Calculated properties

Calculations on ordered Zr0.25Ti0.75O2 [P2/m] with MACE-MPA-0 (machine-learned potential) yield a frequency of the lowest Γ-point optical mode (negative values denote imaginary frequencies) of -168.0 cm-1.
Calculations on SnO2 [P42/mnm] (on the lattice of RuO2) with MACE-MPA-0 (machine-learned potential) yield a frequency of the lowest Γ-point optical mode (negative values denote imaginary frequencies) of -126.5 cm-1.